Calculated properties

Crystal & Symmetry & Functional & Remark & Result \\
\hline
intermetallic PrCuAl$_3$ & I4mm, No. 107 & r2SCAN meta-GGA & - & energy given off on taking up solid Al 0.01 eV per Al atom; mass that the first step takes up as Al 9.5 % \\
Tm2FeAl3 & P63/mmc & r2SCAN meta-GGA & - & energy given off on taking up solid Al 0.69 eV per Al atom; mass that the first step takes up as Al 6.8 % \\
Heusler ScCu2In & Fm-3m & r2SCAN meta-GGA & the crystal is unstable & energy given off on taking up solid Al 0.64 eV per Al atom \\
yttrium manganese carbide (YMnC$_2$) & Cmcm, No. 63 & r2SCAN meta-GGA & the crystal is unstable & energy given off on taking up solid Al 0.56 eV per Al atom \\
yttrium zirconium nitride (Y$_2$ZrN$_3$) & P$\bar{3}$m1, No. 164 & r2SCAN meta-GGA & - & energy given off on taking up solid Al 0.40 eV per Al atom; mass that the first step takes up as Al 15.6 % \\
yttrium indium oxide (Y$_4$In$_2$O) & I4/mmm, No. 139 & r2SCAN meta-GGA & the crystal is unstable & energy given off on taking up solid Al 1.91 eV per Al atom \\
lanthanum disilicide & P6/mmm, No. 191 & r2SCAN meta-GGA & the crystal is unstable & energy given off on taking up solid Al 0.24 eV per Al atom \\
yttrium manganese carbide (Y$_{12}$Mn$_5$C$_{15}$) & P$\bar{6}$2m, No. 189 & r2SCAN meta-GGA & - & energy given off on taking up solid Al 0.50 eV per Al atom; mass that the first step takes up as Al 33.7 % \\